First-principles data

formula & symmetry & system & method & remark & result \\
\hline
orthorhombic CaZrO$_{3}$ (010) with a cubic C (100) overlayer & - & - & r²SCAN+rVV10 & - & interface dipole 1.89 eV \\
K$_{2}$Zn(H$_{2}$P$_{2}$O$_{7}$)$_{2}$·2H$_{2}$O & P$\bar{1}$, No. 2 & H monovacancy, lattice site 2i, frac. coords [0.45, 0.23, 0.43] & HSE06 & - & (1+/0) donor level above the valence band 1.44 eV; (1+/0) donor level below the conduction band 5.70 eV; (0/1-) acceptor level above the valence band 1.72 eV; (0/1-) acceptor level below the conduction band 5.42 eV \\
Ce$_{2}$KS$_{6}$ & Immm, No. 71 & - & HSE06 & - & theoretical band-gap energy 0.82 eV \\
Y$_{2}$CoS$_{2}$O$_{14}$Te$_{2}$ & P$\bar{1}$, No. 2 & at a temperature of 300 K & r²SCAN+U & - & % of heat-carrying phonon scattering from 4ph processes 12; coherences' conductivity κ$_{C}$ as a percentage of total lattice thermal conductivity 16 \\
Pb0.636Sn0.364S & Fm-3m & random alloy & HSE06 & - & theoretical band-gap energy 0.63 eV \\
KIrV2O8 & C2/m & - & r2SCAN & - & Ir quadrupolar coupling constant C$_{Q}$ (absolute value) 235 MHz; highest nuclear quadrupole resonance frequency of iridium 126 MHz \\
In$_{3}$CuP$_{2}$Te$_{2}$ & P$\bar{4}$m2, No. 115 & - & HSE06 + SOC & - & undoped electrical conductivity over relaxation time along the a axis at 300 K 1.8e-06 ×10¹⁸ per Ω m s; intrinsic c-axis conductivity per unit relaxation time (σ$_{c}$/τ) at T = 300 K 1.5e-06 ×10¹⁸ per Ω m s \\
cubic PbS (110)/orthorhombic CaB$_{2}$O$_{4}$ (001) interface & - & - & r²SCAN+rVV10 with HSE06 band edges & this method missed its lab check & CBM of PbS relative to CaB$_{2}$O$_{4}$ -3.42 eV \\
ZnCoSr$_{2}$N & P4/mmm, No. 123 & - & r2SCAN & - & position of the lowest plasmon resonance 6.37 eV \\
TiMgN$_{2}$ & R$\bar{3}$m, No. 166 & - & HSE06 + SOC & - & thermoelectric power of the undoped crystal parallel to the a axis at 600 K 61 μV K⁻¹ \\
In$_{0.25}$Al$_{0.625}$Ga$_{0.125}$N/In$_{x}$Ga$_{1-x}$N (x = 0.0625) heterostructure on GaN(0001) & - & - & HSE06 + SOC & this method failed a lab check: barrier for holes & VBM of In$_{0.25}$Al$_{0.625}$Ga$_{0.125}$N relative to In$_{0.0625}$Ga$_{0.9375}$N -0.313 eV \\
USm$_{6}$S$_{12}$ & R$\bar{3}$, No. 148 & - & r²SCAN+rVV10 & 4f levels left out & spin-orbit-corrected formation energy per atom -2.166 eV atom⁻¹ \\
PdCoTe$_{6}$ & P$\bar{1}$, No. 2 & - & r2SCAN & - & Pd quadrupolar coupling constant C$_{Q}$ (absolute value) 20.8 MHz; highest nuclear quadrupole resonance frequency of palladium 6.21 MHz \\
Zn$_{4}$AuCa$_{2}$Ge$_{3}$ & P$\bar{4}$m2, No. 115 & 197Au Mössbauer resonance & r2SCAN & - & QS(Au) -1.61 mm/s; electric field gradient (EFG) V$_{zz}$ at gold nuclei -15.2 ×10²¹ V/m²; η of the EFG at Au 0.00 \\
Bi$_{2}$Ca$_{4}$Te & I$\bar{4}$2d, No. 122 & - & r²SCAN+rVV10 and r²SCAN & - & electron polaron effective mass 1.4 m_0 \\
IrRh & C2/m, No. 12 & 193Ir Mössbauer resonance & r2SCAN & - & QS(Ir) 0.30 mm/s; electric field gradient (EFG) V$_{zz}$ at iridium nuclei 1.85 ×10²¹ V/m²; η of the EFG at Ir 0.58 \\
Ag$_{2}$BaF$_{8}$ & I$\bar{4}$, No. 82 & - & r2SCAN & - & one-dimensional rms displacement of Ag atoms at 0 K 0.045 Å; one-dimensional rms displacement of Ba atoms at 0 K 0.043 Å; one-dimensional rms displacement of F atoms at 0 K 0.076 Å \\
Ba2In2O5 & Ima2 & interstitial In, in the growth that favours it most & r²SCAN with HSE06 band edges & further charges may be stable & defect formation energy at the valence band maximum (q = +3) -2.74 eV; defect formation energy at the valence band maximum (q = +1) 0.67 eV \\
BiTeI & P21/m & Mn on Bi's site, in equilibrium with the phases into which the crystal would decompose & r²SCAN+rVV10 with HSE06 band edges & - & E$_{form}$ (E$_{F}$ at midgap) 0.68 eV \\
MgCN$_{2}$ & R$\bar{3}$m, No. 166 & at a temperature of 300 K & r2SCAN & - & median MFP of heat-carrying phonons 25 nm; median velocity of the phonons responsible for heat conduction 4.7 km s⁻¹; median relaxation time τ of the heat carriers 4.6 ps \\
Ba2Bi2O5 & P21/c & Pb on Bi's site, in the growth that favours it most & r²SCAN with HSE06 band edges & - & defect formation energy at the valence band maximum (q = +1) -0.34 eV \\
MnMg$_{2}$Te$_{3}$ & Cc, No. 9 & - & r²SCAN+rVV10 & - & one-dimensional rms displacement of Mg atoms at 298 K 0.144 Å; one-dimensional rms displacement of Mn atoms at 298 K 0.140 Å; one-dimensional rms displacement of Te atoms at 298 K 0.132 Å \\
Al$_{8}$Mn$_{4}$Tm & I4/mmm, No. 139 & - & r2SCAN & With all its spins parallel, the crystal lies 28 meV per spin above this order in r2SCAN, which is far less than in the model. So its spins don't follow the model, and none of these values can be relied on & Néel temperature T$_{N}$ with the 4f magnetic moments neglected 749 K; lowest magnon propagation speed 55 km s⁻¹ \\
AlGaCoFe & I$\bar{4}$m2, No. 119 & - & r²SCAN + SOC & - & iron orbital moment m$_{orb}$ for S ∥ c 0.039 μB; cobalt orbital moment m$_{orb}$ for S ∥ c 0.031 μB; orbital moment of Fe for a-axis magnetisation 0.047 μB; orbital moment of Co for a-axis magnetisation 0.037 μB \\